Computed values

Calculations on SnGeSi (space group P3m1) with r2SCAN meta-GGA yield a lattice parameter a of 4.172 Å and a cell parameter along the c axis of 10.24 Å.
Calculations on a $\mathrm{Pd_{Co}}$ center in HfCoNiSi$_2$ (space group I$\bar{4}$m2) (1 in every 5 substituted) with GGA-PBEsol yield a lattice parameter a of 3.712 Å, a cell parameter along the c axis of 9.686 Å, a ⟨d⟩ from the doped site to its 4 NNs of 2.343 Å and a relative change in volume per atom of 2.018 %.
Calculations on LiFeSTe (space group P3m1) with DFT-LDA yield a lattice parameter a of 3.530 Å, a cell parameter along the c axis of 6.906 Å, a D$_{calc}$ of 4.957 g/cm^3, a ⟨d$_{NN}$⟩ of 2.223 Å and an average distance from Te to its 4 nearest neighbors of 2.622 Å.
With GGA-PBEsol, we obtain for a $\mathrm{Mo_{Ti}}$ center in Ti$_4$NbRu$_5$ (space group P4/m) (1 in every 12 substituted) a lattice parameter a of 6.858 Å, a cell parameter along the c axis of 3.067 Å, a ⟨d⟩ from the doped site to its 8 NNs of 2.683 Å and a relative change in volume per atom of 0.140 %.